DFT results

Al(CH₃)₃* → Al(CH₃)₂* + CH₃* on Mo(110) precovered with 8.0 Cl atoms/nm² (slab cell with a surface area of 1.12 nm²) was studied in harmonic transition-state theory on r2SCAN+rVV10//rev-vdW-DF2 (remark: the same calculation in rev-vdW-DF2 missed its lab check on clean surfaces' barriers; the saddle has no imaginary mode on a rigid slab; the layer rearranges into a higher form than its reference, and a lower one may exist; may be too fast, as any rise to the separated fragments isn't counted), where its log10 of the forward rate constant in s⁻¹ (200 °C) equals -0.3, its log10 of the forward rate constant in s⁻¹ (300 °C) equals 1.3, its log10 of the forward rate constant in s⁻¹ (400 °C) equals 2.4 and its log10 of the reaction probability per collision from the gas (300 °C, if the layer doesn't block it) equals -10.6.

Within harmonic transition-state theory on r2SCAN+rVV10//rev-vdW-DF2, the surface reaction H₂* + Cl* → HCl* + H* on the Al-terminated NiAl(100) surface (remark: the same calculation in rev-vdW-DF2 missed its lab check on barriers; only an estimate, as no saddle converged; a reactant or product has no intact minimum) is found to have a log10 of the forward rate constant in s⁻¹ (200 °C, per site at unit coverages) of -6.5, a log10 of the forward rate constant in s⁻¹ (300 °C, per site at unit coverages) of -3.7 and a log10 of the forward rate constant in s⁻¹ (400 °C, per site at unit coverages) of -1.7.

Within harmonic transition-state theory on optB88-vdW//rev-vdW-DF2, the reaction Ru(C6H6)(chd)* → Ru(cyclo[CH2CHCHCHCHCH])(C6H6)* + H* on Al-terminated RuAl(100) precovered with 14.9 Al per nm² (1.61 nm² cell, chd: 1,3-cyclohexadiene) (remark: the same calculation in rev-vdW-DF2 missed its lab check on clean surfaces' barriers; the barrier may be too high, as the path starts above the reactants' lowest state; the layer is metastable; the barrier may be too low, as DFT didn't follow the whole path; may be too fast, as any rise to the separated fragments isn't counted) is found to have a log10 of the forward rate constant in s⁻¹ (200 °C) of 3.3, a log10 of the forward rate constant in s⁻¹ (300 °C) of 4.7, a log10 of the forward rate constant in s⁻¹ (400 °C) of 5.7 and a log10 of the reaction probability per collision from the gas (300 °C) of -4.3.

Within harmonic transition-state theory on r2SCAN+rVV10//rev-vdW-DF2, H–Si bond scission of SiH* to H* + Si* over Ir(100) (remark: the same calculation in rev-vdW-DF2 missed its lab check on barriers) is found to have a log10 of the forward rate constant in s⁻¹ (200 °C) of 4.3, a log10 of the forward rate constant in s⁻¹ (300 °C) of 5.9, a log10 of the forward rate constant in s⁻¹ (400 °C) of 7.0 and a log10 of the backward rate constant in s⁻¹ (300 °C, per site at unit coverages) of 4.3.

the cleavage of NH* to H* + N* on Rh(211) predosed to a coverage of 9.4 NH/nm² (slab cell with a surface area of 1.07 nm²) was studied in harmonic transition-state theory on rev-vdW-DF2 (remark: this method missed its lab check on clean surfaces' barriers), where its log10 of the forward rate constant in s⁻¹ (200 °C) equals 6.1, its log10 of the forward rate constant in s⁻¹ (300 °C) equals 7.3 and its log10 of the forward rate constant in s⁻¹ (400 °C) equals 8.2.

Within harmonic transition-state theory on RPBE//rev-vdW-DF2, acetylacetonate ligand loss from Al(C₂H₅)₂(acac)* on Al-terminated Ni₂Al₃(101̄1), leaving Al(C₂H₅)₂* and acac* on the surface (acac: acetylacetonate) (remark: no saddle was found on the path) is found to have a log10 of the forward rate constant in s⁻¹ (200 °C) of 4.8, a log10 of the forward rate constant in s⁻¹ (300 °C) of 6.6, a log10 of the forward rate constant in s⁻¹ (400 °C) of 7.8, a log10 of the backward rate constant in s⁻¹ (300 °C, per site at unit coverages) of 8.9 and a log10 of the reaction probability per collision from the gas (300 °C) of -6.8.

AlH₃Cl* → AlH₃* + Cl* on the Al-terminated D0₂₃ ZrAl₃(110) surface was studied in harmonic transition-state theory on RPBE//rev-vdW-DF2, where its log10 of the forward rate constant in s⁻¹ (200 °C) equals 11.3, its log10 of the forward rate constant in s⁻¹ (300 °C) equals 11.6, its log10 of the forward rate constant in s⁻¹ (400 °C) equals 11.8 and its log10 of the backward rate constant in s⁻¹ (300 °C, per site at unit coverages) equals 8.0.

Within harmonic transition-state theory on RPBE//rev-vdW-DF2, the splitting of surface-bound CHOH into surface-bound COH and one hydrogen adatom on the molybdenum/silicon-terminated (110) face of tetragonal MoSi₂ is found to have a log10 of the forward rate constant in s⁻¹ (200 °C) of 12.0, a log10 of the forward rate constant in s⁻¹ (300 °C) of 12.3, a log10 of the forward rate constant in s⁻¹ (400 °C) of 12.5 and a log10 of the backward rate constant in s⁻¹ (300 °C, per site at unit coverages) of 6.4.

Within harmonic transition-state theory on optB88-vdW//rev-vdW-DF2, CH₃CH(CH₃)OH(ads) → CH₃CH(CH₃)O(ads) + H(ads) on MeCp-covered Ru(0001) (1.9 MeCp/nm²) (slab cell with a surface area of 1.59 nm²) (remark: the same calculation in rev-vdW-DF2 missed its lab check on clean surfaces' barriers; may be too fast, as any rise to the separated fragments isn't counted) is found to have a log10 of the forward rate constant in s⁻¹ (200 °C) of 8.2, a log10 of the forward rate constant in s⁻¹ (300 °C) of 9.0 and a log10 of the forward rate constant in s⁻¹ (400 °C) of 9.6.

CH₂CC* → CHCC* + H*, Al/Cu-terminated θ-CuAl₂(101) was studied in harmonic transition-state theory on RPBE//rev-vdW-DF2 (remark: the surface itself rearranges; the barrier may be far too high, as the path may not begin at the reactant's lowest pose), where its log10 of the forward rate constant in s⁻¹ (200 °C) equals 0.9, its log10 of the forward rate constant in s⁻¹ (300 °C) equals 3.1, its log10 of the forward rate constant in s⁻¹ (400 °C) equals 4.7 and its log10 of the backward rate constant in s⁻¹ (300 °C, per site at unit coverages) equals 5.2.

Within harmonic transition-state theory on optB88-vdW//rev-vdW-DF2, the surface reaction WOCl₄_ad → WCl₄_ad + O_ad on Si-terminated WSi₂(112) (tetragonal phase) in the presence of 7.2 coadsorbed H per nm² (slab cell with a surface area of 1.24 nm²) (remark: the same calculation in rev-vdW-DF2 missed its lab check on clean surfaces' barriers; the layer rearranges into a higher form than its reference, and a lower one may exist; DFT didn't follow the whole path; may be too fast, as any rise to the separated fragments isn't counted) is found to have a log10 of the forward rate constant in s⁻¹ (200 °C) of -1.6, a log10 of the forward rate constant in s⁻¹ (300 °C) of 1.0 and a log10 of the forward rate constant in s⁻¹ (400 °C) of 2.8.

the reaction Ni(CH₂CHCH₂)₂* → Ni(CH₂CHCH₂)(CH₂CHCH)* + H* on Ni-terminated δ-Ni₂Si(100) (axes b < a < c) precovered with 2.9 N(CH₃)₂ per nm² (slab cell with a surface area of 1.05 nm²) was studied in harmonic transition-state theory on r2SCAN+rVV10//rev-vdW-DF2 (remark: the same calculation in rev-vdW-DF2 missed its lab check on clean surfaces' barriers; the layer rearranges into a higher form than its reference, and a lower one may exist; an adsorbed state may be short-lived; may be too fast, as any rise to the separated fragments isn't counted), where its log10 of the forward rate constant in s⁻¹ (200 °C) equals 7.5, its log10 of the forward rate constant in s⁻¹ (300 °C) equals 8.4 and its log10 of the forward rate constant in s⁻¹ (400 °C) equals 9.0.